Computed values

Q: What does r2SCAN+SOC give for a Cd-on-Al substitution (site 1 of 5) in tetragonal MgLa2Al7 (P-4m2, #115) (1 in 28)?
A: The density of states N(E) averaged over approximately EF ± 0.4 eV is 0.426 states/eV per atom.

Q: What does DFT-r2SCAN give for Ga substituting for Si (site 4 of 4) in CoPd3Si4 (Pm) (1 in 16)?
A: The density of states N(E) averaged over approximately EF ± 0.4 eV is 0.231 states/eV per atom.

Q: What does DFT-PBEsol give for B substituting for Te in Zr5Te4 (I4/m) (1 in 12)?
A: The density of states N(E) averaged over approximately EF ± 0.4 eV is 0.711 states/eV per atom.

Q: What does DFT (LDA) give for a Cd-on-Cu substitution (next to 6 Ag and 6 Cu) in tetragonal Ag2Cu3 (P42/m, #84) (1 in 18)?
A: The density of states N(E) averaged over approximately EF ± 0.4 eV is 0.277 states/eV per atom.

Q: What does DFT-PBEsol give for BaCoO2 (P3121)?
A: The density of states N(E) averaged over approximately EF ± 0.4 eV is 0.585 states/eV per atom, the spin polarization near the Fermi level is -85.22 % and the largest local magnetic moment (spin contribution) is 2.274 μB.

Task: estimate the DFT-HSE06 result for a Mo-on-Ta substitution (site 1 of 4) in trigonal Ti3Ta4SiC4 (P3m1, #156) (1 in 16).
Answer: density of states N(E) averaged over approximately EF ± 0.4 eV 0.362 states/eV per atom

Task: estimate the DFT (LDA) result for VCo3 (Pm-3m).
Answer: density of states N(E) averaged over approximately EF ± 0.4 eV 1.036 states/eV per atom

Task: estimate the DFT-PBEsol result for a neutral Au vacancy in Au2Ag5Al (Pbam) (32-atom cell).
Answer: density of states N(E) averaged over approximately EF ± 0.4 eV 0.281 states/eV per atom